Crystal; Symmetry; System; Theory; Remark; Result
substitutional Zr_Hf defect at the (100) 180° domain wall of Pca2_1 HfO2; -; with the tetragonal pattern kept and the polar layers in register, charge 0, defect at (0.5, 0, 0.5) of the non-polar parent's cell, one defect per 51 Å² of wall; LDA on r2SCAN+rVV10 geometries; "not checked against measurements; the fixed cell favours places midway through a step"; defect binding energy at the domain wall, where positive values favor binding 0.002 eV
gas-phase reaction Si(OiPr)4 → SiH(OiPr)3 + Me2CO; -; -; transition-state theory on ωB97M-V//PBE0-D3(BJ); not checked against measurements; "log10 k∞ (s⁻¹) at 200 °C -19.5; log10 k∞ (s⁻¹) at 300 °C -13.7; log10 k∞ (s⁻¹) at 400 °C -9.6"
reaction HfI3⁺(g) → HfI2(g) + I⁺(g); -; -; ωB97M-V//ωB97X-D3(BJ); "not checked against measurements; includes a large, rough spin-orbit shift; spin-contaminated"; D(0 K) 6.40 eV
Mo; Im-3m; interstitial Br, another low site, Br next to 8 Mo, 1.76 Å from the nearest ideal Mo site; r2SCAN; -; "Br Bader charge -0.77 e; bromine atomic volume V from Bader partitioning 15.0 Å3"
thermal ALD of CoSi on Co/Si-terminated CoSi(100) from Co(CH2CHCH2)(CO)3, then SiH3Cl; -; doses: 10 Pa for 2 s then 100 Pa for 10 s, with 5 s purges; a mean-field microkinetic model on rev-vdW-DF2 (worse than guessing on published processes); "this model missed its lab check; growth from the precursor alone may be false; the model has no sink for the precursor's carbon, so any that stays limits growth; unlimited, CVD-like growth from an endless supply of gas, off the film's composition, with solid C favoured"; "net Co GPC at 300 °C 3.0 atoms/nm²; net Si GPC at 300 °C 6.0 atoms/nm²; net Co GPC at 400 °C 5.6 atoms/nm²; net Si GPC at 400 °C 11 atoms/nm²"
GeH4 adsorbed on fluorinated wurtzite ZnO(10-10), with 11.9 F per nm²; -; coverage 0.75 per nm², intact; ωB97M-V//r2SCAN+rVV10; "not checked against measurements; the surface is metastable, as it has a lower form"; electronic adsorption energy ΔE_ads, exothermic negative -0.33 eV
low-density amorphous structure of InGaZnO4 at 4.75 grams per cubic centimetre; -; "In atom (bonded to 4 O; 3.45 Å from the defect) at interstitial H (charge +1; as a hydroxyl; nearest metals Zn at 2.4 Å, Zn at 2.4 Å, Ga at 2.7 Å, In at 2.9 Å and Zn at 3.4 Å)"; r2SCAN; "not checked against measurements; a learned potential made the glass; without the cell's charged background, about 0.2 eV higher per unit of positive charge; with the core hole its sign may differ"; "In 1s BE shift (initial state only) vs. mean In BE of the defect-free film 0.21 eV; initial-state ΔBE(In 1s) vs. the same atom without the defect 0.10 eV"
a Si dangling bond (backed by three Si) near the interface of HfO2/SiO2 on Si(001); -; 0.6 Å into the Si from interface 4, the lower (001) face of Si against SiO2, total charge 0, reaction: Si-H → bare Si + H on a nearby anion; RPBE; "one path at one site in one model; the same calculation in HSE06 missed its lab check"; activation barrier in the forward direction 2.06 eV
gas-phase dissociation Nb(NMe2) → Nb + NMe2; -; -; B2GP-PLYP-D3(BJ)//ωB97X-D3(BJ); not checked against measurements; ΔE_diss(0 K) 3.58 eV
amorphous HfO2 with 6.7 OH/nm²; -; "reaction SiMe3(NMe2) → SiMe3* + NMe2* (with further changes of bonds; SiMe3(NMe2) = (dimethylamino)trimethylsilane), 1.19 nm² cell, gas at 10 Pa"; transition-state theory on r2SCAN+rVV10; "this method missed its lab check on sticking probabilities; one patch of a glass that a learned potential made; other bonds change too; the product can fall back, so it assumes a further step that takes 1 s; with estimated vibrations"; "log10 of the net turnover frequency in s⁻¹ at 150 °C, neglecting competing reactions -8.0; log10 of the net turnover frequency in s⁻¹ at 250 °C, neglecting competing reactions -7.1; log10 of the net turnover frequency in s⁻¹ at 350 °C, neglecting competing reactions -6.6; log10 of the net turnover frequency in s⁻¹ at 450 °C, neglecting competing reactions -7.2"
pyrrole adsorbed on hydroxylated monoclinic ZrO2(-111), with 4.5 bridging OH per nm²; -; coverage 0.75 per nm², intact; ωB97M-V//r2SCAN+rVV10; not checked against measurements; electronic adsorption energy ΔE_ads, exothermic negative -1.03 eV
single-atom Ti adsorbate on free-standing puckered GeS monolayer; -; -; dielectric-dependent range-separated hybrid r2SCAN; "the same atoms are lower as another defect; such values missed their lab check"; "(+2/+1) defect level above the top of the valence band 0.64 eV; (+2/+1) defect level below the bottom of the conduction band 2.82 eV; ε(+2/+1) − E_vac -5.50 eV; (+1/0) defect level above the top of the valence band 1.33 eV; (+1/0) defect level below the bottom of the conduction band 2.13 eV; ε(+1/0) − E_vac -4.81 eV"
beta-Ga2O3; C2/m; vacancy of Ga, charge +2, spin 3/2, on the Ga site with 4 O at a mean 1.84 Å, about C1 symmetry, nucleus: O with 3 Ga at 1.87 to 2.01 Å, 4.83 Å from the atom with the most spin, mean of 2 alike; r2SCAN on HSE06 geometries; "a lower, rearranged state exists; the state is in doubt; the ground state is unsure; in a test radical the isotropic part was over 25% off the all-electron value"; "isotropic part of the ¹⁷O hyperfine tensor -22.4 MHz; ¹⁷O anisotropic hfi parameter (A∥ − a)/2 -24.7 MHz"
amorphous SiOₓ with x = 1.5 (modelled as Si44O66); -; reaction Si-Si + NH3 → Si-NH2 + H-Si of one molecule with one Si-Si bond, at one 2.36 Å bond picked for a low product, with the attacked Si bonded to 2 O and 2 Si, and the leaving Si to 2 O and 2 Si at angles of 97°, 115° and 117° to the bond; r2SCAN on r2SCAN+rVV10 geometries; "the same calculation in r2SCAN+rVV10 missed its lab check on reaction energies; the glass is a bond-switching model"; product-state energy with the free molecule plus empty glass as the zero of energy (negative = more stable) -1.42 eV
otherwise Cl-terminated Ge(001)-(2×1); -; reaction Si3H8(g) → Si2H5* + SiH3* (dissociative adsorption) at the two atoms of one dimer (bare Ge and bare Ge), 2.56 nm² cell; r2SCAN+rVV10; -; "zero-point vibrational contribution to the activation energy out of the adsorbed precursor state 0.03 eV; zero-point vibrational energy (ZPVE) correction to the TS energy, relative to the separated reactants 0.06 eV; ZPE(adsorbed state before reaction) − ZPE(separated reactants) 0.03 eV"
anatase TiO2 with 1 Mg for Ti and 1 O vacancy in 8 formula units; -; lowest arrangement found, stress-free, space group Cm, the ideal anatase cell's axes a ≤ b; PBEsol; "the same calculation in PBEsol on the r2SCAN+rVV10 structure missed its lab check; the anatase cell is probably only metastable"; "aa component of the electronic dielectric tensor 5.90; relative permittivity at optical frequencies for E ∥ b 5.21; c-axis electronic dielectric constant 5.47"
an isolated pair of neutral Na and Mn atoms; -; lowest electronic state found, classical scattering by the repulsive part of the potential, Na striking Mn at rest, by laboratory energy; scalar-relativistic r2SCAN; not checked against measurements; "nuclear stopping cross-section ε_n at an incident energy of 142 eV 165 eV Å²; nuclear stopping cross-section ε_n at an incident energy of 426 eV 268 eV Å²; nuclear stopping cross-section ε_n at an incident energy of 1418 eV 412 eV Å²; nuclear stopping cross-section ε_n at an incident energy of 4255 eV 564 eV Å²"
gaseous Mo(NMe2)3; -; name: tris(dimethylamido)molybdenum; PBE0-D3(BJ)//ωB97X-D3(BJ); -; ΔE_el(quartet → doublet) 0.62 eV
B4C; Cm; H on C's site, on the 2a site with 4 B neighbours at a mean 1.56 Å; r2SCAN with HSE06 band edges; this method missed its lab check; "highest thermodynamically stable charge state 1 e; lowest stable charge state q -1 e"
a-InGaZnO (In:Ga:Zn = 1:1:2); -; Zn atom (bonded to 4 O at 1.89 to 2.03 Å), defect-free, quenched sample 2; HSE06 on r2SCAN geometries; "such values missed their lab check; a learned potential made the glass"; ⁶⁷Zn quadrupole coupling C_Q (eQV_zz/h) -23.3 MHz
outward N diffusion at Ru(0001); -; 1.7 N atoms/nm², from its most stable site 2.15 to 4.3 Å deep to that up to 2.15 Å deep; RPBE on rescaled rev-vdW-DF2 geometries; -; overall ΔE‡ (no ZPE correction) 1.51 eV
Pbcn Hf0.5Zr0.5O2 (001) slab in vacuum (6 cation layers); -; indexed on a 5.0 × 5.7 × 5.2 Å cell, Hf and Zr in alternate planes, with 2 H2O taken up on each face per 28 Å² cell; HSE06 on r2SCAN+rVV10 geometries; not checked against measurements; "total energy referenced to the bulk monoclinic (P21/c) crystal and isolated H2O molecules at T = 0 K 42.8 meV per cation; parent bulk phase energy with the monoclinic (P21/c) bulk set to zero 84.5 meV per cation"
second transition state in the aqueous cleavage of the Ge-Si bond of GeH2(SiH3)-SiH3 (a cluster model of SiGe) by water (helped by ethylenediamine); -; "3 further explicit waters, etchant at 1 mol/L, direct path with no adduct; at this point: H transfer"; B3LYP-D4/C-PCM; -; "d(Ge–Si) for the bond to the leaving group 4.147 Å; imaginary-mode frequency ν_i (magnitude) 1181 cm-1"
elemental silver; Fm-3m, no. 225; Ga-In complex formed by replacing two Ag atoms with one Ga and one In, 108-site supercell, 3.06 Å apart, on lattice sites 2.90 Å apart, sharing 4 host neighbours; r2SCAN; -; "excess relaxation volume of the pair over the two separated defects combined 1.4 Å3; max. displacement of a matrix atom 0.04 Å; Ga Bader charge 0.23 e; minimum Ga-Ag distance 2.80 Å; distance of the gallium atom from its nominal lattice position 0.13 Å; In Bader charge 0.44 e"
bare W(110); -; "tetrakis(dimethylamido)hafnium adsorbed on a full inhibitor layer of methanesulfonic acid (bound by MeSO3H → CH3SO3* + ½ H2; 6.1 per nm²), less one molecule per cell,, 1.48 nm² cell"; transition-state theory on r2SCAN+rVV10; "not checked against measurements; its electronic state is in doubt; with estimated vibrations"; "Arrhenius activation energy of molecular desorption at 250 °C 0.70 eV; log10 of the attempt frequency for molecular desorption in s⁻¹ at 250 °C 19.1; log10 of the first-order rate constant for molecular desorption in s⁻¹ at 150 °C 10.8; log10 of the first-order rate constant for molecular desorption in s⁻¹ at 250 °C 12.4"
gas-phase bond cleavage in TaCl2Br⁻ yielding TaCl2 + Br⁻; -; -; ωB97M-V//ωB97X-D3(BJ); "not checked against measurements; a ground state's spin is unsure"; D(0 K) 2.34 eV
gas-phase dissociative ionization e⁻ + Rh(C5Me5)(CO)2 → Rh(C5Me5)(CO)⁺ + CO + 2 e⁻; -; -; B2GP-PLYP-D3(BJ)//ωB97X-D3(BJ); not checked against measurements; thermochemical threshold at 0 K 8.55 eV
O-deficient, Sr-doped monoclinic ZrO2 (P21/c), 3.12% of cation sites holding Sr and 1.56% of O sites empty for charge neutrality; -; stress-free, one quasi-random Zr31SrO63 cell; r2SCAN+rVV10; -; "average Bader charge per Sr atom 1.59 e; average Bader charge per Zr atom 2.68 e; average Bader charge per O atom -1.34 e"
hafnium mononitride; Fm-3m, no. 225; aluminum dopant on a hafnium site, rich limits set by the pure elements or spontaneous vacancies, ignoring other compounds; PBEsol on r2SCAN geometries; not checked against measurements; "defect formation energy of dissolved Al, Hf-rich chemical potentials, bulk Al reference 1.85 eV; defect formation energy of dissolved Al, N-rich chemical potentials, bulk Al reference -0.05 eV"
gaseous Ti(SH)4; -; name: tetrakis(sulfanyl)titanium; ωB97M-V without VV10//ωB97X-D3(BJ); -; μ 0.04 D
a free-standing (101) film of 4 cation layers cut from anatase (I41/amd) TiO2; -; 2×1 cell, with 2 × (O added as a peroxide) on each face per 39 Å² cell; one-shot HSE06 on r2SCAN+rVV10 orbitals and geometries; not checked against measurements; "specific surface energy (mean of both faces, relative to the crystal and free O2 at 0 K) 1.38 J/m2; energy of the peroxide-bearing film minus that of the bare film and the O2 consumed, per added O 0.973 eV; ionization energy shift with respect to the bare film (referenced to the bulk band edge, average of both faces) -0.07 eV"
amorphous In-Ga-Zn oxide (In:Ga:Zn = 1:3:2); -; "Ga atom (bonded to 4 O; 3.11 Å from the defect) at an O vacancy (charge 0; the missing O was bonded to 1 In, 1 Ga and 1 Zn; nearest metals Zn at 1.5 Å, Ga at 1.6 Å, In at 2.5 Å, Ga at 3.1 Å and Ga at 3.1 Å)"; HSE06 on r2SCAN geometries; "such values missed their lab check; a learned potential made the glass"; ⁷¹Ga C_Q 17.1 MHz